Formula  Functional  Remark  Result  lab value
Rh(111) (Fm-3m)/SrZn$_{2}$As$_{2}$(0001) (P-3m1) interface  r2SCAN+rVV10 with HSE06 band edges  this method failed a lab check: a barrier's change between two metals on one substrate  electron Schottky barrier 0.42 eV; hole Schottky barrier 0.67 eV  -
Fm-3m Ag(100) on R-3 Ba2BiSbO6(11-20)  r2SCAN+rVV10 with HSE06 band edges  this method failed a lab check: a barrier's change between two metals on one substrate  electron Schottky barrier 1.38 eV; hole Schottky barrier 1.32 eV  -
Ni(001) on polar orthorhombic hafnia-structured ZrO$_{2}$(110)  r2SCAN+rVV10 with HSE06 band edges  -  electron Schottky barrier 2.49 eV  Ni on ZrO2 (cubic): Schottky barrier for electrons 2.04 eV (single crystal, (001) face, yttria-stabilised, about 0.5 monolayer Al at interface, from gap 5.80 eV minus hole barrier, XPS)
VN(100)/h-BN monolayer contact  r2SCAN+rVV10 with HSE06 band edges  -  electron Schottky barrier 2.428 eV; hole Schottky barrier 3.192 eV  -
Cmcm VB(010) on I4/mmm Rb2CaH4(001)  r2SCAN+rVV10 with HSE06 band edges  this method failed a lab check: a barrier's change between two metals on one substrate  electron Schottky barrier 0.63 eV; hole Schottky barrier 3.80 eV  -
MgCu$_{2}$/AlGaSb$_{2}$(110)  r2SCAN with HSE06 band edges  this method failed its lab check  electron Schottky barrier 0.36 eV; hole Schottky barrier 0.48 eV  -
Cu$_{3}$Sn(100) (Pmmn)/SnNb$_{2}$O$_{6}$(100) (C2/c) interface  r2SCAN+rVV10 with HSE06 band edges  this method failed a lab check: a barrier's change between two metals on one substrate  electron Schottky barrier 0.70 eV; hole Schottky barrier 1.78 eV  -
YSi$_{2}$(103) (I4$_{1}$/amd)/YOF(0001) (R-3m) interface  r2SCAN+rVV10 with HSE06 band edges  this method failed a lab check: a barrier's change between two metals on one substrate  electron Schottky barrier 2.73 eV; hole Schottky barrier 3.93 eV  -
Cu(111)/SnSe monolayer contact  r2SCAN+rVV10 with HSE06 band edges  this method failed a lab check: a barrier's change between two contacts, against spectra  electron Schottky barrier 0.658 eV; hole Schottky barrier 0.887 eV  -
ZrSi$_{2}$/AlGaN$_{2}$(000-1)  r2SCAN with HSE06 band edges  this method failed its lab check  electron Schottky barrier 1.60 eV; hole Schottky barrier 2.58 eV  -
YNi/4H-SiC(0001)  r2SCAN with HSE06 band edges  this method failed its lab check  electron Schottky barrier 1.09 eV; hole Schottky barrier 2.05 eV  -
C2/m CuAl(11-2) on F-43m HfPdSn(110)  r2SCAN+rVV10 with HSE06 band edges  this method failed a lab check: a barrier's change between two metals on one substrate  electron Schottky barrier 0.16 eV; hole Schottky barrier 0.42 eV  -
P63/mmc Ti3AlC2(0001) on C2/m GaTe(20-1)  r2SCAN+rVV10 with HSE06 band edges  this method failed a lab check: a barrier's change between two metals on one substrate  electron Schottky barrier 1.28 eV; hole Schottky barrier 0.37 eV  -
NbPt$_{2}$/CdS(10-10)  r2SCAN with HSE06 band edges  this method failed its lab check  electron Schottky barrier 0.35 eV; hole Schottky barrier 1.81 eV  -
Ni(001) on PbWO$_{4}$(101)  r2SCAN+rVV10 with HSE06 band edges  -  electron Schottky barrier 1.78 eV  -
VSi2 on Ge(001)  r2SCAN with HSE06 band edges  -  electron Schottky barrier 0.57 eV; hole Schottky barrier 0.09 eV  -
WN(0001) (P-6m2)/Ba$_{2}$TiO$_{4}$(10-1) (P2$_{1}$/c) interface  r2SCAN+rVV10 with HSE06 band edges  this method failed a lab check: a barrier's change between two metals on one substrate  electron Schottky barrier 1.50 eV; hole Schottky barrier 4.26 eV  -
α-FeSi$_{2}$/ZnO(10-10)  r2SCAN with HSE06 band edges  this method failed its lab check  electron Schottky barrier -0.05 eV; hole Schottky barrier 2.55 eV  -
AuSn(10-11) (P6$_{3}$/mmc)/SnSe(100) (Pnma) interface  r2SCAN+rVV10 with HSE06 band edges  this method failed a lab check: a barrier's change between two metals on one substrate  electron Schottky barrier 0.36 eV; hole Schottky barrier 0.62 eV  -
Ta$_{2}$C(01-11) (P-3m1)/Sn$_{2}$S$_{3}$(001) (Pnma) interface  r2SCAN+rVV10 with HSE06 band edges  this method failed a lab check: a barrier's change between two metals on one substrate  electron Schottky barrier 0.77 eV; hole Schottky barrier 0.46 eV  -
Sc$_{3}$RuC$_{4}$/ZnO(10-10)  r2SCAN with HSE06 band edges  this method failed its lab check  electron Schottky barrier -0.22 eV; hole Schottky barrier 2.72 eV  -
MoP(10-10) (P-6m2)/CaCd$_{2}$As$_{2}$(0001) (P-3m1) interface  r2SCAN+rVV10 with HSE06 band edges  this method failed a lab check: a barrier's change between two metals on one substrate  electron Schottky barrier 0.90 eV; hole Schottky barrier 0.00 eV  -
MoAl$_{5}$/Ge(001)  r2SCAN with HSE06 band edges  this method failed its lab check  electron Schottky barrier 0.46 eV; hole Schottky barrier 0.19 eV  -
RhSi/Si(001), with S segregation  r2SCAN with HSE06 band edges  this method failed its lab check  electron Schottky barrier 0.57 eV; hole Schottky barrier 0.54 eV  -
Cmcm FeAl6(100) on I-42d AgInS2(101)  r2SCAN+rVV10 with HSE06 band edges  this method failed a lab check: a barrier's change between two metals on one substrate  electron Schottky barrier 0.05 eV; hole Schottky barrier 1.40 eV  -
Ru(10-11) (P6$_{3}$/mmc)/BiGaO$_{3}$(010) (Pcca) interface  r2SCAN+rVV10 with HSE06 band edges  this method failed a lab check: a barrier's change between two metals on one substrate  electron Schottky barrier 0.47 eV; hole Schottky barrier 2.47 eV  -
LiPd(0001) (P-6m2)/Ag$_{2}$SiS$_{3}$(001) (P2$_{1}$/c) interface  r2SCAN+rVV10 with HSE06 band edges  this method failed a lab check: a barrier's change between two metals on one substrate  electron Schottky barrier -0.11 eV; hole Schottky barrier 2.62 eV  -
Ti$_{2}$N/InAlP$_{2}$(001)  r2SCAN with HSE06 band edges  this method failed its lab check  electron Schottky barrier 1.01 eV; hole Schottky barrier 1.22 eV  -
Cmc21 WP2(010) on I41/amd GdVO4(110)  r2SCAN+rVV10 with HSE06 band edges  this method failed a lab check: a barrier's change between two metals on one substrate; 4f levels left out  electron Schottky barrier 0.42 eV; hole Schottky barrier 4.04 eV  -
Fe(110) on BiOCl(001) (matlockite structure)  r2SCAN+rVV10 with HSE06 band edges  -  electron Schottky barrier -0.15 eV  -
AgMg(110) on BeO(10−10) (wurtzite structure)  r2SCAN+rVV10 with HSE06 band edges  -  electron Schottky barrier 4.49 eV  -
HfSn/β-Ga$_{2}$O$_{3}$(100)  r2SCAN with HSE06 band edges  this method failed its lab check  electron Schottky barrier 0.00 eV; hole Schottky barrier 4.19 eV  -